First-principles data

Within r2SCAN meta-GGA, an unsupported (100) film with a thickness of 0.7 nm, made of Ru$_2$Si (Pnma, No. 62) (16 atomic layers thick, terminated on each side by Ru 0.18 Å above the next Si plane before relaxation, current in the [001] direction at 300 K) (remark: not checked against measurements; magnetic here, unlike the bulk, perhaps spuriously; functionals differ widely on its moments) is found to have a conductance per unit width in the ballistic limit of 2.89 G₀/nm, a Sharvin conductance per unit cross section G$_{Sh}$/A of 0.318 ×10¹⁵ S/m², a ratio of ballistic conductance per cross-sectional area to that of the bulk of 0.588, a conductivity normalised by its bulk value at the same constant τ of 0.306 and a G↑/(G↑ + G↓) in the ballistic limit (↑ = majority spin) of 65 %.
An unsupported (100) film with a thickness of 1.22 nm, made of AlPt (P2$_1$3, No. 198) (10 atomic layers, Al/Pt termination on both surfaces, each cut 0.92 Å above the next Al/Pt layer, ordered Cl adlayer on the top surface at 4.2 atoms/nm², T = 300 K, transport along the higher-conductance in-plane <100> direction) was studied in PBEsol on rescaled r2SCAN geometries (remark: not checked against measurements), where its conductance per unit width in the ballistic limit equals 4.18 G₀/nm, its Sharvin conductance per unit cross section G$_{Sh}$/A equals 0.266 ×10¹⁵ S/m², its ratio of ballistic conductance per cross-sectional area to that of the bulk equals 1.27, its conductivity normalised by its bulk value at the same constant τ equals 1.04 and its fraction of the adsorbate-free film's ballistic conductance along the same lattice direction equals 0.817.
Within r2SCAN meta-GGA, a free-standing 5.06 nm thick (110) film of NiAl (Pm-3m) (25 atomic layers, 300 K, current along [001]) (remark: not checked against measurements) is found to have a conductance per unit width in the ballistic limit of 59.2 G₀/nm, a Sharvin conductance per unit cross section G$_{Sh}$/A of 0.906 ×10¹⁵ S/m², a ratio of ballistic conductance per cross-sectional area to that of the bulk of 0.917 and a conductivity normalised by its bulk value at the same constant τ of 0.809.